Computed values

compound & space group & case & functional & remark & result \\
\hline
BeCP2 & I-42d & temperature: 300 & Boltzmann equation in the hybrid HSE06 & - & mean lattice thermal conductivity in HSE06 at 300 K 180.2 W/(m K); lattice thermal conductivity in its worst direction at 300 K by the Boltzmann equation in HSE06 176.76 W/(m K); ratio of the best direction's lattice thermal conductivity to the worst's at 300 K by the Boltzmann equation in HSE06 1.06; mean width of the phonons, as a share of their frequency, at 300 K by the Boltzmann equation in HSE06 0.20 %; share of the lattice thermal conductivity that is tunnelling between modes at 300 K by the Boltzmann equation in HSE06 0.00 % \\
cubic Mg₆PdO₈ & Fm3̄m & temperature: 300 & Boltzmann equation in the hybrid HSE06 & - & mean lattice thermal conductivity in HSE06 at 300 K 15.5 W/(m K); lattice thermal conductivity in its worst direction at 300 K by the Boltzmann equation in HSE06 15.53 W/(m K); ratio of the best direction's lattice thermal conductivity to the worst's at 300 K by the Boltzmann equation in HSE06 1.00; mean width of the phonons, as a share of their frequency, at 300 K by the Boltzmann equation in HSE06 1.00 %; share of the lattice thermal conductivity that is tunnelling between modes at 300 K by the Boltzmann equation in HSE06 4.08 % \\
hexagonal vanadium(II) selenide & P6₃/mmc & temperature: 300 & Boltzmann equation in the hybrid HSE06 & without scattering by spins & mean lattice thermal conductivity in HSE06 at 300 K 18.6 W/(m K); lattice thermal conductivity in its worst direction at 300 K by the Boltzmann equation in HSE06 15.99 W/(m K); ratio of the best direction's lattice thermal conductivity to the worst's at 300 K by the Boltzmann equation in HSE06 1.49 \\
tetragonal ordered CdSe₀.₅S₀.₅ & I4̄2d & temperature: 300 & Boltzmann equation in the hybrid HSE06 & - & mean lattice thermal conductivity in HSE06 at 300 K 10.6 W/(m K); lattice thermal conductivity in its worst direction at 300 K by the Boltzmann equation in HSE06 10.54 W/(m K); ratio of the best direction's lattice thermal conductivity to the worst's at 300 K by the Boltzmann equation in HSE06 1.02; mean width of the phonons, as a share of their frequency, at 300 K by the Boltzmann equation in HSE06 2.13 %; share of the lattice thermal conductivity that is tunnelling between modes at 300 K by the Boltzmann equation in HSE06 1.52 % \\
rhombohedral Mg₁₃Se₇S₆ & R3̄ & temperature: 300 & Boltzmann equation in the hybrid HSE06 & - & mean lattice thermal conductivity in HSE06 at 300 K 2.79 W/(m K); lattice thermal conductivity in its worst direction at 300 K by the Boltzmann equation in HSE06 2.74 W/(m K); ratio of the best direction's lattice thermal conductivity to the worst's at 300 K by the Boltzmann equation in HSE06 1.06; mean width of the phonons, as a share of their frequency, in HSE06 at 300 K 3.0 % \\
tetragonal ZnBeTe₂ & P4̄m2 & temperature: 300 & Boltzmann equation in the hybrid HSE06 & - & mean lattice thermal conductivity in HSE06 at 300 K 20.4 W/(m K); lattice thermal conductivity in its worst direction at 300 K by the Boltzmann equation in HSE06 18.01 W/(m K); ratio of the best direction's lattice thermal conductivity to the worst's at 300 K by the Boltzmann equation in HSE06 1.20; mean width of the phonons, as a share of their frequency, at 300 K by the Boltzmann equation in HSE06 0.50 %; share of the lattice thermal conductivity that is tunnelling between modes at 300 K by the Boltzmann equation in HSE06 0.20 % \\
Os2Ga5Al & Cmm2 & temperature: 300 & Boltzmann equation in the hybrid HSE06 & - & mean lattice thermal conductivity in HSE06 at 300 K 6.73 W/(m K); lattice thermal conductivity in its worst direction at 300 K by the Boltzmann equation in HSE06 5.66 W/(m K); ratio of the best direction's lattice thermal conductivity to the worst's at 300 K by the Boltzmann equation in HSE06 1.32; mean width of the phonons, as a share of their frequency, in HSE06 at 300 K 1.0 %; share of the lattice thermal conductivity that is tunnelling between modes at 300 K by the Boltzmann equation in HSE06 3.58 % \\
rhombohedral Co₃AlO₆ & R3 & temperature: 300 & Boltzmann equation in the hybrid HSE06 & - & mean lattice thermal conductivity in HSE06 at 300 K 67.7 W/(m K); lattice thermal conductivity in its worst direction at 300 K by the Boltzmann equation in HSE06 64.45 W/(m K); ratio of the best direction's lattice thermal conductivity to the worst's at 300 K by the Boltzmann equation in HSE06 1.15; mean width of the phonons, as a share of their frequency, at 300 K by the Boltzmann equation in HSE06 0.33 %; share of the lattice thermal conductivity that is tunnelling between modes at 300 K by the Boltzmann equation in HSE06 0.21 % \\